Formula & Case & Theory & Remark & Lower limit of log10 of the uptake-rate ratio Ru(0001)/SiOCH at 150 °C & Lower limit of log10 of the uptake-rate ratio Ru(0001)/SiOCH at 250 °C & Lower limit of log10 of the uptake-rate ratio Ru(0001)/SiOCH at 350 °C & Upper end of the range of log10(rate on Ru(0001) / rate on SiOCH) for uptake at 150 °C & Upper end of the range of log10(rate on Ru(0001) / rate on SiOCH) for uptake at 250 °C & Upper end of the range of log10(rate on Ru(0001) / rate on SiOCH) for uptake at 350 °C \\
\hline
pristine Ru(0001) against a methylated amorphous SiO$_{2}$ model of SiOCH bearing 2.8 Si-CH$_{3}$ and 1.4 OH groups per nm² & initial uptake of (ethylcyclopentadienyl)(pyrrolyl)ruthenium after the inhibitor acetylacetone (enol) (100 Pa; a layer with a one-molecule gap in each cell wherever it stays), precursor supplied at 10 Pa & transition-state theory on rev-vdW-DF2//r2SCAN+rVV10 (no better than guessing on published processes) & this method missed its lab check on sticking probabilities; first steps on ideal surfaces, not a film's selectivity; one patch of a glass that a learned potential made; the limits are for a further step that takes 1 s or no time; the slab may have a lower form; this approach missed its lab check on selectivity; uptake on Ru(0001) is rough & 10.2 & 5.0 & 1.7 & 12.8 & 10.5 & 8.9 \\